Calculated properties

dissociation of CaS⁺ in vacuum into a neutral calcium atom and a singly charged sulfur cation
functional: ωB97M-V//ωB97X-D3(BJ)
remark: not checked against measurements
E$_{diss}$ at 0 K: 7.06 eV

gas-phase dissociation RhCp(CO)(PH3)⁺ → RhCp(PH3)⁺ + CO
functional: ωB97M-V//ωB97X-D3(BJ)
remark: not checked against measurements
E$_{diss}$ at 0 K: 1.64 eV